Simulation summary

crystal	symmetry	case	method	result
C5H4Br2OS2	C2/c	-	r2SCAN+D3(BJ)	isotropic shear modulus μ (Hill approximation) 7.55 GPa; Young's modulus (Voigt–Reuss–Hill average) 18.80 GPa; Poisson's ratio (Voigt–Reuss–Hill average) 0.244
In5GaAlN7	R3m	-1.5% uniaxial strain along [0001]	r2SCAN meta-GGA	average Poisson strain 0.305 %
V4MgCaO10	Amm2	-	HLE17	highest spin moment of any atom 1.135 μ_B
RuW	Pm-3m	-	SCAN	density of states N(E) averaged over approximately EF ± 0.2 eV 1.249 states/eV per atom; average vF 4.809 10⁵ m/s; spin polarization near the Fermi level 24.62 %; highest spin moment of any atom 0.550 μ_B
CdHgSSe	Cm	-	SevenNet-l3i5 (machine-learned potential)	wavenumber of the lowest-lying optical phonon at the Brillouin zone centre (negative if imaginary) 22.23 1/cm
Co3Mn	P4/mmm	-	DFT (PBEsol)	volumetric mass density 8.779 g cm⁻³; average nearest-neighbor distance 2.419 Å
cubic inverse perovskite Ca3GeO	-	-	DFT (PBEsol)	R(589 nm) 38.04 %; index of refraction at 589 nm 3.300; imaginary part of the refractive index at 589 nm 1.677; index of refraction at 193 nm 1.200; imaginary part of the refractive index at 193 nm 1.554
Fe6Co3PdNi2	P4/mmm	-	HSE06 hybrid DFT	net magnetic moment μ 2.17 Bohr magnetons per atom